According to HSE06//r2SCAN+rVV10, (101)-oriented α-cristobalite SiO2 whose surface, originally holding 4.9 F/nm², has lost 1.2 O/nm² and gained 2 F for every O lost (periodic surface cell, 1.63 nm² in area) has a surface-modification-induced change in vacuum level relative to the electrostatic potential at the slab center of 0.06 eV.

At the scalar-relativistic r2SCAN level, the Ti + Sn system (two neutral atoms in free space) (spin treatment: unrestricted, state: lowest found) shows a net number of unpaired spins at a separation of 1.2 Å of 2, a net number of unpaired spins at a separation of 1.3 Å of 2, a net number of unpaired spins at a separation of 1.4 Å of 2, a net number of unpaired spins at a separation of 1.5 Å of 2, a net number of unpaired spins at a separation of 1.6 Å of 2 and a net number of unpaired spins at a separation of 1.8 Å of 2.

At the RPBE at r2SCAN's lattice level, C on Si's site next to interstitial H in β-Si3N4 (space group P63/m) (charge +1, C1 symmetry, local vibrational mode: the 3rd highest of 5, shared by the defect's C and H) shows a harmonic wavenumber ν̃ of 1198 1/cm.

At the optB88-vdW//r2SCAN+rVV10 level, HfCl4 adsorbed on a full inhibitor layer of butanethiol (bound by BuSH + OH* → C4H9S* + H2O; 3.3 per nm²) on amorphous HfO2 with 6.7 OH per 100 Å² of surface (1.19 nm² of surface per supercell) (remark: not checked against measurements; includes a rearrangement of the surface; one patch of a glass that a learned potential made) shows a ΔE_ads for the molecularly adsorbed state (negative = stable) of -1.50 eV.

At the harmonic transition-state theory on optB88-vdW//rev-vdW-DF2 level, cleavage of iodine from surface-bound SiI2, with SiI and I both staying adsorbed, on NiSi2(111) terminated by silicon (remark: the same calculation in rev-vdW-DF2 missed its lab check on barriers; no saddle, as the path falls straight to the products; a reactant or product has no intact minimum) shows a log10 of the reverse rate constant in s⁻¹ at 300 °C, per site at unit coverages of 9.7.

According to r2SCAN+rVV10//rev-vdW-DF2, the reaction CO* → C* + O* on Mo(110) precovered with 10.7 O per nm² (1.12 nm² cell) (remark: the same calculation in rev-vdW-DF2 missed its lab check on clean surfaces' barriers; the layer has a lower arrangement that the search missed; the layer rearranges into a higher form than its reference, and a lower one may exist) has an activation energy (Ea) relative to the adsorbed reactant state of 1.07 eV, a reverse activation energy relative to the separately adsorbed products of 2.71 eV and a ΔΔE_TS (covered − clean, each vs. gas phase) of 0.57 eV.

According to B2GP-PLYP-D3(BJ)//ωB97X-D3(BJ), the gas-phase dissociative ionization e⁻ + IrCp(CO)(CNMe) → IrCp(CNMe)⁺ + CO + 2 e⁻ (CNMe: methyl isocyanide) (remark: not checked against measurements) has a thermochemical reaction threshold ΔE(0 K) of 9.26 eV.

At the rev-vdW-DF2 level, a parallel bilayer of SnSe2 on ZrSe2 in AbC CaB stacking (stacking notation starts at the bottom, capitals mark anions, common in-plane lattice imposed on the layers) (remark: not checked against measurements) shows a Δφ (electrostatic potential in vacuum, above minus below) of 126.6 mV.

At the r2SCAN level, an In atom (bonded to 6 O; 3.73 Å from the defect) at an O vacancy holding one H (charge +1; as H on metal; the missing O was bonded to 2 In and 2 Ga; nearest metals Ga at 1.9 Å, In at 2.2 Å, Ga at 2.6 Å, In at 2.8 Å and In at 3.5 Å) in a-InGaZnO4 (cooling rate 270 K/ps) (remark: such values missed their lab check, which had only other elements; a learned potential made the glass; the sign means little, as η is near 1) shows a ¹¹⁵In quadrupole coupling C_Q (eQV_zz/h) of -245 MHz and an asymmetry parameter of the nuclear quadrupole interaction of 0.99.

According to r2SCAN, an O vacancy near the interface of amorphous Al2O3 on amorphous InGaZnO4 (5.1 Å into the amorphous InGaZnO4 from interface 2, at a site bonded to 2 In + 2 Zn) (remark: one site in one model; includes a wider rearrangement of the stack; not converged with the cell's size; a lower structure may be missing; the same calculation in HSE06 missed its lab check) has an effective correlation energy U_eff at charge state +1 of -1.23 eV.

According to r2SCAN+rVV10//rev-vdW-DF2, Al(C2H5)3 adsorbed on Al-terminated θ-CuAl2(001) precovered with 2.2 acac per nm² (1.83 nm² cell, acac: acetylacetonate) (remark: the same calculation in rev-vdW-DF2 missed its lab check on clean surfaces; the surface itself rearranges; the layer rearranges into a higher form than its reference, and a lower one may exist; the layer has a lower arrangement that the search missed; the clean surface's cell may differ in width; it binds differently on the clean surface) has an adsorption energy penalty vs. the clean surface (positive = weaker binding) of 0.44 eV.

At the r2SCAN level, Ti at the Σ11 (113)[1-10] symmetric tilt grain boundary of fcc Al (A = 0.93 nm² per solute) (remark: this method missed its lab check; may depend on the cell's size) shows a segregation energy at the most stable site, relative to a substitutional site in bulk Al (negative = favorable segregation) of -0.08 eV.

According to r2SCAN+rVV10 on rev-vdW-DF2 geometries, an ordered monolayer of the thiol C11H25NS (R-SH → RS* + ½ H2, R = 11-aminoundecyl) on pristine Au(111) (5.49 molecules/nm², 2 per cell) (remark: this kind of calculation missed its lab check; without the metal adatoms that real thiolates bind; such changes were mostly too negative; without the herringbone reconstruction) has an overlayer-induced change in work function ΔW of -0.62 eV.

According to CCSD(T)//ωB97X-D3(BJ), the gas-phase dissociative ionization e⁻ + InMe2(iPr) → InMe(iPr)⁺ + CH3 + 2 e⁻ (remark: not checked against measurements) has a thermochemical reaction threshold ΔE(0 K) of 8.39 eV.

At the ωB97X-D3(BJ) level, gaseous ZnH2 (name: zinc dihydride) shows a ZPE of 0.320 eV.

At the PBE0-D3(BJ) level, the gas-phase reaction BH2(OtBu) → BH(OtBu) + H shows a B-H bond length to the leaving ligand in the reactant of 1.201 Å, a sum of Wiberg-Mayer bond orders to the leaving ligand of 0.96, a relaxed bond stiffness (inverse compliance) of the bond being cleaved of 358 N/m, an atoms-in-molecules (AIM) charge on the leaving ligand in the reactant of -0.64 e and a ΔE_elec for dissociation into unrelaxed fragments of 437 kJ mol⁻¹.

At the r2SCAN+rVV10//rev-vdW-DF2 level, the reaction H2* → 2 H* on Ru(0001) (remark: the same calculation in rev-vdW-DF2 missed its lab check; it probably has a faster way to split) shows an activation energy (Ea) relative to the adsorbed reactant state of 0.02 eV and a transition-state level on the energy profile, with the gas-phase reactant as zero of -0.67 eV.

At the ωB97M-V/SMD//B3LYP-D4 level, OH⁻-mediated Si–O bond scission in the SiO2 model cluster Si(OH)2F-OSiH3 in water (microsolvated by 3 extra waters, 1 mol/L etchant, associative route) (remark: this method missed its lab check; the change with temperature is unreliable) shows an activation free energy at 80 °C (largest rise from the reactants or any earlier minimum) of 55.5 kJ mol⁻¹ and a common logarithm of the transition-state theory (TST) rate per bond per second in 1 molar etchant at 80 °C of 4.7.

According to PBE0-D3(BJ)//ωB97X-D3(BJ), the gas-phase ion-pair formation e⁻ + SiF(NHMe) → SiF⁻ + NHMe⁺ (rearranged) + e⁻ (remark: not checked against measurements) has a thermochemical reaction threshold ΔE(0 K) of 9.40 eV.

According to B2GP-PLYP-D3(BJ)//ωB97X-D3(BJ), the dissociation of SnF2 into SnF and F in the gas phase (remark: not checked against measurements) has a D_0 of 5.21 eV.

At the LAK on r2SCAN geometries level, interstitial H (charge 0; as H on metal; nearest metals Ga at 2.0 Å, Ga at 2.1 Å, Ga at 2.3 Å, Ga at 2.5 Å and Ga at 3.0 Å) in amorphous gallium zinc oxide with an atomic Ga:Zn ratio of 5:1 (remark: not checked against measurements; a learned potential made the glass; this form is never the stable one in HSE06) shows a second-moment width √M2 of the full In, Ga and H ESR hyperfine envelope of 21.3 mT, a root-mean-square width of the entire electron spin resonance spectrum arising from indium, gallium and hydrogen hyperfine interactions (neglecting the nucleus that broadens it most) of 7.1 mT and a fractional spin participation ratio in a supercell of approximately 170 atoms of 0.024.

According to PBEsol, monoclinic (P21/c) ZrO2 with Sc on 3.12% of the cation sites and Nb on 3.12% of the cation sites (stress-free, one quasi-random Zr30ScNbO64 cell) has an average low-frequency dielectric constant at constant strain of 21.0, a smallest principal static relative permittivity, strain-clamped of 17.1, an intermediate principal component of the static permittivity tensor (clamped) of 21.9 and an ε_max^S (static, largest principal value) of 24.0.

According to LAK + Boltzmann transport with a constant mean free path, Ni12BaB6 (space group R-3m) (r²SCAN geometry) (remark: not checked against measurements) has an orbital magnetoresistance with the field perpendicular to the current (three-axis average, field × mean free path = 100 T nm) of 2.5 %, an orbital magnetoresistance with the field perpendicular to the current (three-axis average, field × mean free path = 1000 T nm) of 49 %, an orbital LMR at B × MFP = 100 T nm (mean of three axes) of 1.2 % and an orbital LMR at B × MFP = 1000 T nm (mean of three axes) of 20 %.

At the ωB97X-D3(BJ) level, the transition state of the gas-phase oxidative addition IrCl(CO)3 + Si2H6 → Ir(SiH3)2Cl(CO)3 (singlet path) shows an imaginary-mode wavenumber (magnitude) of 190 1/cm and a total Hirshfeld charge of the reactant 1 fragment of 0.05 e.